{"formula": "copper iodide", "case": "free-standing 2D crystal", "xc": "PBEsol", "remark": "doubtful", "orientationally averaged effective hole mass (harmonic average) [mₑ]": 0.783}